Calculated properties

Formula  System  Functional  Remark  Result
the reaction Ru(C6H6)(tmm)* → Ru(C6H6)* + tmm* on Ru(0001)  tmm: trimethylenemethane  optB88-vdW//rev-vdW-DF2  the same calculation in rev-vdW-DF2 missed its lab check; the path may rise further; only an estimate, as no saddle converged  forward activation barrier from the adsorbed reactant 1.92 eV; TS energy vs. gas-phase reactant 0.28 eV
MoCl3* → MoCl2* + Cl* on Mo(111)  -  r2SCAN+rVV10//rev-vdW-DF2  the same calculation in rev-vdW-DF2 missed its lab check  forward activation barrier from the adsorbed reactant 0.28 eV
H2* dissociation to 2 H* on CO/Rh(111) at a coverage of 9.9 CO/nm²  slab cell with a surface area of 1.01 nm²  r2SCAN+rVV10//rev-vdW-DF2  the same calculation in rev-vdW-DF2 missed its lab check on clean surfaces' barriers; the slab's lower magnetic state isn't used  forward activation barrier from the adsorbed reactant 0.05 eV; reverse activation barrier from the separately adsorbed products 0.60 eV; TS energy vs. gas-phase reactant -0.28 eV; transition-state destabilization relative to the clean surface, both energies referenced to the gas (positive = less stable) 0.37 eV